First-principles data

DD-PBE0 on HSE06 geometries predicts that a Fe atom occupying a Ge lattice site in rutile GeO2 (P42/mnm) (charge -1, spin 5/2, about D2h symmetry, nucleus: Fe with 6 O at 1.96 to 1.99 Å, part of the defect and with the most spin) (remark: transition-metal guests' couplings missed their lab check; the orbital term is left out, and may be large) has a ⁵⁷Fe isotropic HFC constant of -20.7 MHz and an iron-57 axial hyperfine constant (A∥ − A_iso)/2 of -0.05 MHz.
PBEsol on HSE06 geometries predicts that a Fe interstitial defect in ZB GaAs (charge +1, spin 3/2, about C3v symmetry, nucleus: Fe with 4 Ga at 2.56 to 2.62 Å and 6 As at 2.78 to 2.89 Å, part of the defect and with the most spin) (remark: transition-metal guests' couplings missed their lab check; the orbital term is left out, and may be large) has a ⁵⁷Fe isotropic HFC constant of -12.7 MHz and an iron-57 axial hyperfine constant (A∥ − A_iso)/2 of 2.89 MHz.
HSE06 gives an In atom occupying a Ga lattice site adjacent to a Fe atom occupying a Ga lattice site in monoclinic Ga2O3 (charge +1, spin 2, on the Ga site with 6 O at a mean 2.00 Å and the Ga site with 6 O at a mean 2.00 Å, about C1 symmetry, nucleus: Fe with 6 O at 1.82 to 2.10 Å, part of the defect and with the most spin) (remark: transition-metal guests' couplings missed their lab check; the ground state is unsure; the orbital term is left out, and may be large) a ⁵⁷Fe isotropic HFC constant of -17.0 MHz and an iron-57 axial hyperfine constant (A∥ − A_iso)/2 of 3.13 MHz.
PBEsol on HSE06 geometries gives a Fe atom occupying an Y lattice site in cubic Y2O3 (Ia-3) (charge +1, spin 2, on the Y site with 6 O at a mean 2.28 Å, about Ci symmetry, nucleus: Fe with 6 O at 1.94 to 2.26 Å, part of the defect and with the most spin) (remark: transition-metal guests' couplings missed their lab check; the orbital term is left out, and may be large) a ⁵⁷Fe isotropic HFC constant of -10.6 MHz and an iron-57 axial hyperfine constant (A∥ − A_iso)/2 of 3.45 MHz.
HSE06 predicts that Fe on Hf's site in HfSiO4 (I41/amd) (charge -1, spin 5/2, about D2d symmetry, nucleus: Fe with 8 O at 2.07 to 2.32 Å, part of the defect and with the most spin) (remark: transition-metal guests' couplings missed their lab check; the orbital term is left out, and may be large) has a ⁵⁷Fe isotropic HFC constant of -22.2 MHz and an iron-57 axial hyperfine constant (A∥ − A_iso)/2 of -0.17 MHz.
DD-PBE0 on HSE06 geometries gives Fe on Mg's site in MgO (Fm-3m) (charge -1, spin 3/2, about D2h symmetry, nucleus: Fe with 6 O at 2.22 to 2.23 Å, part of the defect and with the most spin) (remark: transition-metal guests' couplings missed their lab check; the orbital term is left out, and may be large) a ⁵⁷Fe isotropic HFC constant of -23.0 MHz and an iron-57 axial hyperfine constant (A∥ − A_iso)/2 of -3.72 MHz.